First-principles data

pristine Co(0001), surface Co atom (bonded to 9 Co, and to C and O of the adsorbate; level with the adsorbate-free surface's top heavy atom; one of 2 alike) beside intact adsorbed CoCp(CO)2, coverage = 1.19/nm2 / r2SCAN ΔSCF on r2SCAN+rVV10 geometries (remark: its lab check passed, but had no case like this; its calibration, in a metal, may not carry over; about the mean of a spin-split line) / Co 2p3/2 BE (vs. EF, one-point calibration to experiment): 778.40 eV